DFT results

Cu1 Ni1 Rh1 Zn1(110) [#216], slab thickness = 8.2 Å | HSE06 hybrid DFT (remark: doubtful: it includes the strain energy of another functional's geometry) | E_surf: 0.90 J/m²
Bi1 Ca2 S1(11-20) [#166], slab thickness = 4.0 Å | HSE06 hybrid DFT (remark: doubtful: it includes the strain energy of another functional's geometry) | E_surf: 0.60 J/m²
UIr2Si2 [P4/nmm], (100) surface, 8.1 Å film | DFT (PBEsol) (remark: not the ground state) | E_surf: 2.07 J/m²
HfSiO4 [I41/amd], (110) surface, 7.0 Å film | vdW-DF-C09 (remark: doubtful: it includes the strain energy of another functional's geometry) | E_surf: 1.75 J/m²
Fe3 Ni6 Pd1(100) [#11], slab thickness = 12.6 Å | DFT (PBEsol) | E_surf: 2.48 J/m²
ordered Hf0.5Zr0.5Ge(010) [#26], slab thickness = 16.0 Å | PET-OMat-S (machine-learned potential) | E_surf: 1.89 J/m²
ThNiPb [F-43m], (110) surface, 13.9 Å film | DFT-LDA (remark: doubtful: it includes the strain energy of another functional's geometry) | E_surf: 1.50 J/m²
Ge2 La1 Ru2(100) [#139], slab thickness = 8.5 Å | r2SCAN+SOC | E_surf: 1.89 J/m²
In1 Pd2 Tb2(100) [#127], slab thickness = 3.8 Å | DFT (PBEsol) | E_surf: 1.33 J/m²
Cu3Au-type Pt3In(111), slab thickness = 11.5 Å | PBEsol+SOC (remark: doubtful: it includes the strain energy of another functional's geometry) | E_surf: 1.56 J/m²
P1 Rh1 Ta1(001) [#62], slab thickness = 14.3 Å | r2SCAN+D3(BJ)-ATM | E_surf: 2.50 J/m²
CaAu2GaAl [I-4m2], (100) surface, 4.1 Å film | r2SCAN+SOC (remark: doubtful: it includes the strain energy of another functional's geometry) | E_surf: 1.10 J/m²
Pd8 Sn1(110) [#139], slab thickness = 17.6 Å | SevenNet-l3i5 (machine-learned potential) | E_surf: 1.37 J/m²
BaWO4 [P21/m], (001) surface, 7.3 Å film | r2SCAN meta-GGA | E_surf: 0.39 J/m²
ZnSiO3 [Pnc2], (010) surface, 7.2 Å film | r2SCAN+D3(BJ)-ATM | E_surf: 0.89 J/m²
Ge2 La1 Pt2 Sc1(10-10) [#164], slab thickness = 11.3 Å | DFT (PBEsol) | E_surf: 1.82 J/m²